Calculated properties

| crystal | system | functional | remark | no. of mobile electrons per dopant atom |
|---|---|---|---|---|
| sulfur-doped P6₃mc InN with 2.78% substitution on the nitrogen sublattice (8.9×10²⁰ dopant atoms/cm³) | periodic array of neutral dopants, at the undoped r2SCAN lattice, no spin-orbit coupling | TASK on r2SCAN geometries | not checked against measurements | 1 |
| heavily aluminum-doped ZnTe (F-43m, 1.1×10²¹ dopant atoms/cm³ on 6.25% of the zinc sites) | periodic array of neutral dopants, at the undoped r2SCAN+rVV10 lattice, no spin-orbit coupling | DFT (r2SCAN) | not checked against measurements | 1 |
| InN (P63mc) with Te on 1.39% of the N sites (4.5×10²⁰ cm⁻³) | periodic array of neutral dopants, at the undoped r2SCAN lattice, no spin-orbit coupling | TASK on r2SCAN geometries | not checked against measurements | 1 |
| C2/m β-Ga$_{2}$O$_{3}$ with 1.67% Ce substitution on the Ga sublattice (6.3×10²⁰ dopants/cm³) | periodic array of neutral dopants, site beside 6 O, at the undoped r2SCAN lattice, no spin-orbit coupling | DFT (r2SCAN) | not checked against measurements; one dopant per cell can't show mixed charge states; dopant states pin the Fermi level, so the carrier count is an estimate | 0.28 |
| ZnO (space group P63mc) doped with 2.6×10²¹ cm⁻³ Hf (6.25% of the Zn sublattice) | periodic array of neutral dopants, at the undoped r2SCAN lattice, site symmetry 3m, no spin-orbit coupling | HSE06 on r2SCAN geometries | not checked against measurements; another form is close in energy, and other methods may prefer it | 2 |
| β-Ga2O3 (C2/m) with Re on 4.17% of the Ga sites (1.6×10²¹ cm⁻³) | periodic array of neutral dopants, site beside 6 O, at the undoped r2SCAN lattice, site symmetry m, no spin-orbit coupling | TASK on r2SCAN geometries | not checked against measurements; one dopant per cell can't show mixed charge states; dopant states pin the Fermi level, so the carrier count is an estimate | 0.03 |